Relaxed structures from a DFT study of Ga on Si's site next to a vacancy of C in SiC (P63mc)

They can include metastable forms and reference structures, such as a clean host or a free molecule. Learned potentials proposed many of the starting structures, and made any amorphous part.

A periodic cell (C199GaSi199, charge +1), relaxed in r2SCAN:
399
Lattice="15.3893 0 0 -7.6947 13.3275 0 0 0 20.1545" pbc="T T T"
C 0.001 0 1.891
C 6.157 0.001 1.887
C 9.235 0.001 1.889
C 12.313 0.001 1.891
C -1.537 2.667 1.888
C 1.541 2.666 1.89
C 4.62 2.667 1.884
C 7.696 2.667 1.889
C 10.774 2.667 1.891
C -3.078 5.333 1.891
C 0.001 5.334 1.89
C 3.078 5.332 1.888
C 6.156 5.332 1.889
C 9.234 5.332 1.889
C -4.617 7.998 1.889
C -1.54 8 1.884
C 1.541 8 1.884
C 4.617 7.998 1.889
C 7.695 7.997 1.889
C -6.155 10.663 1.889
C -3.078 10.663 1.887
C 0.001 10.664 1.887
C 3.079 10.664 1.889
C 6.156 10.663 1.889
C -4.615 13.326 1.884
Si 0.006 1.776 2.499
Si 3.087 1.774 2.511
Si 6.157 1.777 2.516
Si 9.232 1.777 2.516
Si 12.31 1.777 2.498
Si -1.537 4.449 2.499
Si 1.543 4.445 2.518
Si 4.617 4.443 2.517
Si 7.694 4.444 2.517
Si 10.77 4.446 2.515
Si -3.077 7.114 2.516
Si 0.001 7.118 2.511
Si 3.078 7.11 2.517
Si 6.155 7.109 2.518
Si 9.233 7.11 2.517
Si -4.615 9.775 2.517
Si -1.539 9.777 2.516
Si 1.539 9.776 2.516
Si 4.617 9.773 2.517
Si 7.696 9.773 2.517
Si -6.151 12.438 2.516
Si -3.076 12.439 2.516
Si 0 12.44 2.517
Si 3.076 12.439 2.516
Si 6.157 12.436 2.515
C 0.007 1.775 4.424
C 3.088 1.771 4.398
C 6.16 1.777 4.413
C 9.238 1.778 4.415
C 12.311 1.778 4.426
C 1.538 4.443 4.414
C 4.617 4.442 4.414
C 7.695 4.443 4.415
C 10.772 4.445 4.414
C -1.538 4.45 4.424
C -3.076 7.109 4.415
C -0.001 7.121 4.398
C 3.077 7.109 4.414
C 6.155 7.109 4.415
C 9.234 7.109 4.415
C -4.616 9.775 4.415
C -1.539 9.778 4.412
C 1.541 9.778 4.413
C 4.617 9.774 4.415
C 7.695 9.774 4.415
C -6.154 12.441 4.415
C -3.075 12.439 4.412
C 0.003 12.441 4.414
C 3.08 12.443 4.415
C 6.157 12.439 4.414
Si -1.534 2.669 4.9
Si 3.085 -0.001 5.036
Si 6.158 0.001 5.036
Si 9.233 0.001 5.037
Si 1.565 2.665 5.033
Si 4.621 2.665 5.034
Si 7.694 2.667 5.035
Si 10.763 2.674 5.03
Si 3.078 5.332 5.038
Si 6.154 5.332 5.037
Si 9.228 5.335 5.036
Si 12.303 5.339 5.031
Si 0.012 5.355 5.033
Si -4.618 7.999 5.035
Si -1.537 8.004 5.036
Si 1.539 8.002 5.034
Si 4.616 7.996 5.037
Si 7.693 7.996 5.037
Si -6.155 10.661 5.035
Si -3.076 10.664 5.037
Si 0.001 10.664 5.036
Si 3.079 10.662 5.035
Si 6.156 10.657 5.036
Si 4.619 13.317 5.03
Si 7.697 13.317 5.031
C 0.003 0.013 6.921
C 6.159 0 6.926
C 9.236 0.002 6.927
C 12.311 0.015 6.921
C 1.599 2.605 6.884
C 4.626 2.662 6.925
C 7.701 2.664 6.926
C 10.785 2.659 6.921
C -3.066 5.328 6.921
C 3.071 5.328 6.927
C 6.154 5.331 6.927
C 9.233 5.331 6.927
C -0.023 5.414 6.884
C -4.615 7.997 6.926
C -1.549 8.014 6.926
C 1.54 8.007 6.925
C 4.615 7.996 6.927
C 7.693 7.996 6.927
C -6.155 10.665 6.926
C -3.078 10.663 6.927
C 0.001 10.666 6.926
C 3.079 10.67 6.926
C 6.155 10.663 6.927
C -4.607 13.312 6.926
Si 13.851 0.81 7.593
Si 1.565 0.883 7.556
Si 4.62 0.885 7.558
Si 7.693 0.887 7.56
Si 10.763 0.884 7.566
Si 3.079 3.547 7.555
Ga 0.027 3.57 7.575
Si 6.157 3.556 7.56
Si 9.224 3.563 7.566
Si 12.243 3.595 7.593
Si -1.531 6.245 7.556
Si 1.532 6.225 7.555
Si 4.611 6.217 7.559
Si 7.689 6.221 7.56
Si 10.761 6.224 7.566
Si -3.078 8.894 7.56
Si -0.002 8.891 7.558
Si 3.079 8.886 7.56
Si 6.153 8.88 7.56
Si 9.229 8.883 7.562
Si -4.61 11.547 7.56
Si 4.619 11.54 7.566
Si 7.692 11.539 7.566
Si -1.539 11.551 7.559
Si 1.536 11.551 7.56
C 1.541 0.887 9.451
C 4.616 0.888 9.453
C 7.693 0.888 9.454
C 10.769 0.887 9.455
C 13.846 0.895 9.455
C -0.02 3.543 9.547
C 12.314 3.548 9.455
C 3.069 3.55 9.452
C 6.153 3.554 9.454
C 9.233 3.553 9.455
C -1.54 6.223 9.451
C 1.531 6.215 9.452
C 4.613 6.218 9.454
C 7.693 6.219 9.454
C 10.772 6.219 9.454
C -3.08 8.886 9.455
C -0.002 8.886 9.453
C 3.076 8.884 9.454
C 6.154 8.885 9.454
C 9.231 8.885 9.454
C -4.617 11.55 9.455
C -1.54 11.551 9.454
C 1.537 11.55 9.454
C 4.615 11.552 9.455
C 7.693 11.551 9.454
Si 3.08 -0.001 10.079
Si 6.153 -0.001 10.079
Si -1.536 2.668 10.111
Si 1.533 2.661 10.092
Si 4.611 2.665 10.077
Si 7.688 2.664 10.08
Si 10.761 2.657 10.086
Si -3.073 5.345 10.081
Si -0.007 5.329 10.092
Si 3.072 5.328 10.076
Si 6.152 5.331 10.079
Si 9.23 5.332 10.083
Si -4.617 8 10.08
Si -1.539 8 10.079
Si 1.535 7.993 10.077
Si 4.614 7.994 10.079
Si 7.692 7.996 10.08
Si -6.153 10.661 10.08
Si -3.078 10.663 10.08
Si -0.003 10.661 10.079
Si 3.073 10.659 10.08
Si 6.155 10.66 10.083
Si -7.681 13.326 10.081
Si 1.531 13.324 10.081
Si 4.603 13.323 10.086
C 3.077 0 11.967
C 6.154 0 11.967
C 9.232 0 11.967
C 12.31 0 11.968
C 15.386 0.002 11.965
C 1.542 2.661 11.979
C 4.615 2.665 11.966
C 7.693 2.666 11.966
C 10.771 2.665 11.968
C 13.838 2.659 11.986
C -0.003 5.336 11.979
C 3.075 5.33 11.966
C 6.154 5.331 11.966
C 9.232 5.331 11.967
C 12.311 5.328 11.965
C -1.54 7.997 11.967
C 1.537 7.996 11.966
C 4.615 7.996 11.966
C 7.693 7.996 11.967
C 10.771 7.996 11.966
C -3.079 10.662 11.967
C -0.001 10.662 11.967
C 3.076 10.662 11.966
C 6.154 10.662 11.967
C 9.232 10.662 11.966
Si 0 1.777 12.606
Si 3.079 1.776 12.604
Si 6.153 1.777 12.598
Si 9.229 1.776 12.6
Si 12.305 1.774 12.61
Si -1.539 4.443 12.606
Si 1.538 4.443 12.602
Si 4.614 4.442 12.598
Si 7.691 4.443 12.599
Si 10.77 4.443 12.599
Si -3.078 7.11 12.598
Si -0.001 7.111 12.604
Si 3.076 7.107 12.598
Si 6.153 7.107 12.598
Si 9.232 7.109 12.599
Si -4.617 9.774 12.598
Si -1.54 9.774 12.599
Si 1.537 9.772 12.598
Si 4.615 9.772 12.599
Si 7.694 9.773 12.599
Si -6.155 12.439 12.598
Si -3.079 12.439 12.599
Si -0.003 12.438 12.599
Si 3.074 12.436 12.6
Si 6.155 12.438 12.599
C -0.002 1.776 14.497
C 3.079 1.776 14.497
C 6.155 1.777 14.493
C 9.232 1.777 14.493
C 12.307 1.775 14.5
C -1.541 4.443 14.497
C 1.538 4.443 14.496
C 4.615 4.443 14.493
C 7.693 4.443 14.493
C 10.771 4.442 14.493
C -3.079 7.108 14.492
C -0.001 7.11 14.497
C 3.077 7.108 14.493
C 6.155 7.108 14.493
C 9.232 7.108 14.493
C -4.618 9.774 14.493
C -1.54 9.774 14.493
C 1.538 9.774 14.493
C 4.616 9.773 14.493
C 7.693 9.774 14.493
C -6.157 12.439 14.493
C -3.079 12.439 14.493
C -0.001 12.439 14.493
C 3.077 12.439 14.493
C 6.154 12.439 14.493
Si -0.001 -0.001 15.118
Si 3.078 0 15.117
Si 6.155 0 15.116
Si 9.232 0 15.116
Si 1.539 2.666 15.118
Si 4.617 2.666 15.117
Si 7.693 2.666 15.116
Si 10.769 2.666 15.119
Si 13.848 2.665 15.119
Si -3.079 5.332 15.118
Si 0 5.332 15.118
Si 3.077 5.331 15.117
Si 6.154 5.331 15.116
Si 9.232 5.331 15.116
Si -4.618 7.997 15.116
Si -1.54 7.998 15.117
Si 1.539 7.997 15.117
Si 4.616 7.996 15.116
Si 7.693 7.996 15.116
Si -6.157 10.662 15.116
Si -3.079 10.662 15.116
Si -0.001 10.662 15.116
Si 3.077 10.661 15.116
Si 6.155 10.661 15.116
Si 4.615 13.326 15.119
C -0.001 0 17.006
C 3.077 0 17.006
C 6.155 0 17.005
C 9.233 0.001 17.005
C 12.311 0 17.007
C -1.54 2.666 17.008
C 1.539 2.666 17.007
C 4.617 2.666 17.006
C 7.694 2.666 17.005
C 10.771 2.666 17.007
C -3.079 5.332 17.006
C -0.001 5.332 17.007
C 3.078 5.332 17.006
C 6.155 5.332 17.005
C 9.233 5.331 17.006
C -4.618 7.997 17.005
C -1.54 7.997 17.006
C 1.539 7.997 17.006
C 4.616 7.997 17.005
C 7.694 7.997 17.005
C -6.157 10.662 17.005
C -3.078 10.662 17.004
C 0 10.663 17.005
C 3.078 10.663 17.005
C 6.155 10.662 17.006
Si 1.539 0.889 17.634
Si 4.617 0.889 17.634
Si 7.694 0.889 17.634
Si 10.772 0.889 17.634
Si 13.85 0.888 17.634
Si 0 3.555 17.634
Si 3.078 3.555 17.635
Si 6.156 3.555 17.634
Si 9.232 3.555 17.635
Si 12.31 3.555 17.634
Si -1.539 6.221 17.634
Si 1.539 6.22 17.635
Si 4.617 6.22 17.635
Si 7.694 6.22 17.634
Si 10.771 6.221 17.635
Si -3.079 8.886 17.634
Si 0 8.886 17.634
Si 3.078 8.886 17.634
Si 6.155 8.885 17.634
Si 9.233 8.885 17.634
Si -4.617 11.55 17.634
Si -1.539 11.551 17.634
Si 1.538 11.551 17.634
Si 4.616 11.55 17.635
Si 7.694 11.55 17.635
C 1.539 0.889 19.531
C 4.617 0.889 19.53
C 7.695 0.889 19.531
C 10.773 0.889 19.532
C 13.851 0.889 19.532
C 0.001 3.555 19.531
C 3.078 3.555 19.531
C 6.157 3.555 19.53
C 9.234 3.555 19.532
C 12.311 3.555 19.532
C -1.539 6.221 19.531
C 1.539 6.221 19.531
C 4.617 6.22 19.531
C 7.695 6.22 19.531
C 10.772 6.221 19.532
C -3.079 8.886 19.529
C 0 8.886 19.53
C 3.079 8.887 19.53
C 6.156 8.886 19.531
C 9.233 8.886 19.531
C -4.617 11.55 19.529
C -1.539 11.551 19.53
C 1.539 11.552 19.531
C 4.617 11.551 19.532
C 7.695 11.551 19.532
Si 0.002 0 20.149
Si 3.079 -0.001 20.15
Si 12.311 0 20.149
Si -1.538 2.667 20.143
Si 1.541 2.666 20.149
Si 10.772 2.666 20.149
Si -3.078 5.334 20.149
Si 0.001 5.333 20.149
Si -1.54 8 20.15
Si 6.156 0 20.151
Si 9.233 0 20.151
Si 4.619 2.666 20.15
Si 7.694 2.666 20.152
Si 3.079 5.332 20.152
Si 6.156 5.332 20.152
Si 9.233 5.333 20.152
Si -4.617 7.998 20.152
Si 1.54 7.999 20.15
Si 4.617 7.997 20.152
Si 7.695 7.997 20.152
Si -6.155 10.662 20.152
Si -3.078 10.663 20.151
Si 0 10.663 20.151
Si 3.078 10.663 20.152
Si 6.156 10.662 20.152

A periodic cell (C199GaSi199, net moment 1 μB), relaxed in r2SCAN:
399
Lattice="15.3893 0 0 -7.6947 13.3275 0 0 0 20.1545" pbc="T T T"
Si 3.079 0 0
Si -1.538 2.665 -0.001
Si 1.541 2.668 0
Si 10.773 2.664 -0.001
Si -3.076 5.331 -0.001
Si 0.004 5.332 -0.002
Si -1.532 7.996 -0.001
Si -3.076 10.662 -0.002
Si 0.003 10.66 0
Si -1.538 13.326 -0.002
Si 1.543 13.322 -0.001
Si 4.618 13.324 -0.002
Si 7.694 13.324 0
C 6.134 5.253 1.838
C 7.751 8.055 1.838
C 3.074 0.002 1.889
C 6.153 0 1.888
C -1.54 2.666 1.889
C 1.544 2.677 1.89
C 4.605 2.657 1.887
C 7.696 2.657 1.886
C 10.772 2.665 1.888
C -3.077 5.332 1.888
C 0.004 5.337 1.89
C 9.228 5.334 1.886
C 3.108 5.383 1.892
C -4.609 8 1.886
C -1.531 8 1.889
C 1.554 8.011 1.889
C 3.072 10.642 1.889
C 6.126 10.61 1.892
C -6.154 10.676 1.887
C -3.079 10.664 1.888
C -0.005 10.665 1.89
C 1.54 13.319 1.889
C 4.614 13.321 1.89
C 7.687 13.318 1.89
Si -0.004 1.779 2.522
Si 3.077 1.775 2.52
Si 6.151 1.778 2.517
Si 9.234 1.775 2.519
Si 12.31 1.777 2.52
Si -1.539 4.444 2.52
Si 4.622 4.435 2.514
Si 7.683 4.445 2.51
Si 10.767 4.446 2.518
Si 1.546 4.465 2.525
Si -3.076 7.109 2.519
Si 0.004 7.108 2.526
Ga 6.135 7.12 2.499
Si 9.226 7.117 2.51
Si -4.62 9.777 2.517
Si -1.543 9.777 2.52
Si 1.526 9.781 2.527
Si 7.704 9.773 2.514
Si -6.155 12.441 2.52
Si -3.081 12.441 2.519
Si -0.005 12.441 2.52
Si 3.08 12.435 2.526
Si 6.14 12.421 2.525
Si 3.08 7.165 2.586
Si 4.568 9.744 2.587
C -0.003 1.779 4.415
C 3.075 1.778 4.416
C 6.152 1.78 4.414
C 9.229 1.781 4.415
C 12.308 1.777 4.416
C -1.541 4.445 4.416
C 1.538 4.448 4.417
C 4.612 4.445 4.414
C 10.767 4.446 4.414
C 7.683 4.451 4.41
C -3.083 7.11 4.415
C -0.003 7.112 4.419
C 9.22 7.114 4.41
C -4.621 9.776 4.414
C -1.543 9.776 4.416
C 1.533 9.777 4.422
C 7.69 9.777 4.414
C -6.158 12.441 4.416
C -3.081 12.441 4.415
C -0.004 12.442 4.416
C 3.073 12.44 4.419
C 6.151 12.437 4.417
C 3.066 7.113 4.458
C 6.125 7.126 4.499
C 4.607 9.782 4.458
Si -0.002 0.001 5.038
Si 3.075 0.002 5.039
Si 6.151 0.004 5.038
Si 9.227 0.005 5.04
Si 12.308 0.001 5.041
Si 1.538 2.667 5.038
Si 4.614 2.669 5.038
Si 7.688 2.674 5.035
Si 10.768 2.669 5.037
Si 13.847 2.667 5.039
Si -0.002 5.334 5.041
Si 3.078 5.326 5.05
Si 6.143 5.344 5.046
Si 9.224 5.337 5.033
Si 12.306 5.333 5.037
Si -1.546 7.999 5.04
Si 7.678 8.001 5.046
Si 10.762 7.998 5.035
Si -3.083 10.664 5.038
Si -0.008 10.667 5.043
Si 9.229 10.663 5.038
Si 1.525 8.004 5.058
Si 4.611 8 5.086
Si 3.064 10.67 5.058
Si 6.16 10.665 5.05
C 3.075 0.002 6.928
C 6.152 0.002 6.928
C 9.23 0.003 6.929
C 12.308 0.001 6.929
C 15.386 0.001 6.927
C 1.536 2.668 6.927
C 4.614 2.667 6.929
C 7.691 2.668 6.926
C 10.77 2.667 6.927
C 13.848 2.667 6.928
C -0.002 5.333 6.929
C 3.076 5.331 6.937
C 6.151 5.328 6.939
C 9.229 5.334 6.925
C 12.308 5.333 6.927
C -1.543 7.999 6.929
C 1.532 8.002 6.941
C 7.694 8.002 6.939
C 10.768 7.998 6.926
C -6.158 10.664 6.929
C -3.082 10.664 6.928
C -0.005 10.665 6.931
C 3.07 10.666 6.941
C 6.155 10.664 6.937
C 4.604 8.004 6.963
Si 1.536 0.89 7.558
Si 4.614 0.891 7.558
Si 7.691 0.892 7.557
Si 10.769 0.891 7.559
Si 13.848 0.89 7.559
Si -0.002 3.555 7.559
Si 3.076 3.554 7.562
Si 6.153 3.555 7.562
Si 9.23 3.557 7.556
Si 12.308 3.556 7.557
Si -1.543 6.221 7.559
Si 1.536 6.221 7.563
Si 4.615 6.22 7.571
Si 7.691 6.222 7.56
Si 10.768 6.221 7.556
Si -3.083 8.886 7.557
Si -0.008 8.889 7.565
Si 3.069 8.89 7.577
Si 6.154 8.887 7.571
Si 9.231 8.887 7.562
Si -4.62 11.552 7.558
Si -1.544 11.553 7.559
Si 1.532 11.555 7.565
Si 4.614 11.552 7.563
Si 7.694 11.552 7.562
C 1.537 0.89 9.453
C 4.615 0.889 9.454
C 7.693 0.89 9.453
C 10.771 0.89 9.454
C 13.849 0.889 9.454
C -0.002 3.555 9.454
C 3.076 3.554 9.456
C 6.154 3.553 9.457
C 9.232 3.555 9.452
C 12.31 3.555 9.453
C -1.541 6.221 9.454
C 1.537 6.221 9.458
C 4.615 6.219 9.463
C 7.693 6.22 9.456
C 10.771 6.221 9.452
C -3.08 8.886 9.453
C -0.004 8.887 9.458
C 3.072 8.889 9.467
C 6.155 8.887 9.463
C 9.234 8.887 9.457
C -4.618 11.552 9.454
C -1.541 11.552 9.455
C 1.535 11.553 9.458
C 4.615 11.552 9.458
C 7.694 11.552 9.456
Si -0.001 0.001 10.077
Si 3.077 0.001 10.076
Si 6.154 0.001 10.077
Si 9.231 0.002 10.078
Si 12.31 0.002 10.078
Si -1.541 2.666 10.077
Si 1.537 2.666 10.077
Si 4.616 2.665 10.078
Si 7.693 2.666 10.077
Si 10.771 2.667 10.076
Si -3.08 5.332 10.076
Si -0.002 5.332 10.078
Si 3.076 5.331 10.08
Si 6.155 5.33 10.079
Si 9.232 5.332 10.075
Si -4.618 7.997 10.077
Si -1.542 7.998 10.078
Si 1.535 7.998 10.082
Si 4.615 7.998 10.081
Si 7.695 7.997 10.079
Si -6.156 10.663 10.078
Si -3.08 10.663 10.077
Si -0.003 10.664 10.08
Si 3.074 10.665 10.082
Si 6.155 10.664 10.08
C 0 0.001 11.966
C 3.078 0 11.965
C 6.156 0 11.966
C 9.233 0 11.967
C 12.311 0.001 11.966
C -1.539 2.666 11.966
C 1.538 2.665 11.966
C 4.616 2.665 11.966
C 7.695 2.665 11.965
C 10.773 2.666 11.965
C -3.078 5.331 11.965
C -0.001 5.331 11.966
C 3.077 5.33 11.967
C 6.157 5.33 11.966
C 9.235 5.33 11.964
C -4.616 7.996 11.965
C -1.539 7.997 11.967
C 1.537 7.996 11.969
C 4.616 7.997 11.968
C 7.696 7.996 11.966
C -6.155 10.663 11.966
C -3.078 10.662 11.966
C -0.001 10.662 11.968
C 3.077 10.664 11.969
C 6.156 10.664 11.967
Si 0 1.777 12.597
Si 3.077 1.777 12.596
Si 6.156 1.777 12.596
Si 9.234 1.777 12.596
Si 12.312 1.777 12.596
Si -1.539 4.442 12.596
Si 1.538 4.441 12.596
Si 4.617 4.442 12.595
Si 7.697 4.441 12.594
Si 10.773 4.442 12.595
Si -3.077 7.107 12.596
Si -0.001 7.107 12.598
Si 3.077 7.107 12.596
Si 6.157 7.107 12.594
Si 9.236 7.107 12.594
Si -4.616 9.773 12.596
Si -1.539 9.773 12.597
Si 1.538 9.774 12.598
Si 4.617 9.774 12.596
Si 7.696 9.774 12.595
Si -6.156 12.44 12.596
Si -3.078 12.439 12.596
Si 0 12.439 12.597
Si 3.078 12.44 12.598
Si 6.156 12.441 12.596
C 0.001 1.776 14.493
C 3.078 1.776 14.491
C 6.157 1.776 14.491
C 9.237 1.775 14.491
C 12.313 1.776 14.492
C -1.537 4.441 14.492
C 1.538 4.44 14.49
C 4.618 4.441 14.489
C 7.699 4.439 14.487
C 10.776 4.441 14.491
C -3.074 7.107 14.491
C 0.001 7.107 14.493
C 3.079 7.107 14.489
C 6.159 7.106 14.487
C 9.239 7.106 14.487
C -4.615 9.773 14.491
C -1.537 9.773 14.493
C 1.54 9.773 14.493
C 4.619 9.773 14.489
C 7.697 9.773 14.489
C -6.155 12.44 14.491
C -3.077 12.439 14.492
C 0.001 12.438 14.493
C 3.08 12.438 14.493
C 6.157 12.441 14.49
Si 0.001 0 15.115
Si 3.078 0 15.115
Si 6.157 -0.001 15.115
Si 12.313 0 15.115
Si -1.538 2.665 15.116
Si 1.54 2.665 15.115
Si 4.617 2.664 15.112
Si 7.698 2.663 15.112
Si 10.775 2.664 15.115
Si -3.076 5.33 15.115
Si 0.001 5.33 15.115
Si 3.078 5.329 15.109
Si 6.161 5.328 15.107
Si 9.237 5.329 15.112
Si -4.613 7.995 15.112
Si -1.537 7.996 15.115
Si 1.541 7.995 15.113
Si 4.62 7.995 15.105
Si 7.7 7.994 15.107
Si -6.154 10.663 15.112
Si -3.077 10.662 15.115
Si 0.002 10.661 15.116
Si 3.081 10.661 15.113
Si 6.158 10.664 15.109
Si 1.541 13.326 15.115
C 0.002 -0.001 17.006
C 3.079 -0.001 17.004
C -1.537 2.664 17.005
C 1.541 2.665 17.006
C 4.616 2.663 17
C 7.7 2.66 16.999
C 10.776 2.663 17.004
C -3.074 5.33 17.004
C 0.003 5.33 17.005
C 3.077 5.328 16.995
C 6.164 5.324 16.992
C 9.239 5.328 17.001
C -4.609 7.994 16.999
C -1.534 7.996 17.005
C 1.544 7.994 17.003
C 4.624 7.992 16.992
C 7.705 7.993 16.992
C -6.154 10.664 17
C -3.075 10.661 17.004
C 0.003 10.66 17.006
C 3.083 10.659 17.003
C 6.158 10.664 16.995
C -1.537 13.326 17.004
C 1.542 13.323 17.005
C 4.619 13.326 17.005
Si 1.54 0.888 17.636
Si 4.618 0.887 17.634
Si 7.698 0.885 17.633
Si 10.775 0.886 17.635
Si 13.852 0.887 17.636
Si 6.16 3.545 17.625
Si 0.002 3.553 17.636
Si 3.081 3.554 17.635
Si 9.236 3.552 17.633
Si 12.314 3.553 17.635
Si -1.536 6.218 17.635
Si 1.543 6.218 17.632
Si 4.623 6.208 17.608
Si 7.7 6.217 17.628
Si 10.776 6.218 17.633
Si -3.073 8.884 17.633
Si 0.006 8.883 17.635
Si 3.087 8.88 17.624
Si 6.169 8.885 17.608
Si 9.243 8.886 17.625
Si -1.537 11.549 17.635
Si 1.543 11.546 17.635
Si 4.621 11.548 17.632
Si 7.696 11.548 17.635
Si -4.615 11.55 17.634
C 1.539 0.889 19.533
C 4.617 0.886 19.529
C 7.699 0.881 19.529
C 10.775 0.885 19.531
C 13.851 0.887 19.532
C 6.16 3.536 19.511
C 0.002 3.555 19.532
C 3.08 3.558 19.535
C 9.236 3.551 19.529
C 12.313 3.553 19.531
C -1.535 6.219 19.531
C 1.545 6.22 19.53
C 4.628 6.192 19.494
C 7.697 6.218 19.523
C 10.776 6.219 19.529
C -3.069 8.885 19.529
C 0.011 8.883 19.533
C 3.094 8.876 19.529
C 6.185 8.889 19.494
C 9.251 8.89 19.511
C -1.535 11.549 19.53
C 1.547 11.542 19.533
C 4.62 11.545 19.53
C 7.692 11.546 19.535
C -4.615 11.552 19.529
Si 7.697 2.659 20.149
Si 3.088 5.341 20.15
Si 6.162 5.309 20.137
Si -4.61 7.998 20.149
Si 4.664 7.969 20.077
Si 7.717 8.002 20.137
Si 6.153 10.648 20.15
Si 4.62 2.663 20.152
Si 9.233 5.331 20.151
Si 1.553 7.993 20.151
Si -6.152 10.661 20.152
Si 3.087 10.652 20.151
